Calculated properties

Q: What does RPBE on rescaled r2SCAN geometries give for cleavage fracture on a (111) plane decorated with Ag_Cu substitutional defects in cubic copper [Fm-3m, No. 225] (9.04 Ag per nm² or 1 per 2 primitive cells of the plane, neutral cell, cut between atomic planes 2.06 Å apart) (remark: not checked against measurements)?
A: The W_sep(with Ag) − W_sep(pure) per Ag atom for rigid cleavage is -0.34 eV, the maximum traction under rigid separation (estimated at the r2SCAN peak-traction opening) is 14.0 GPa and the estimated change in peak cohesive stress (σ_max − σ_max,pure)/σ_max,pure at the r2SCAN peak-traction opening is -19.1 %.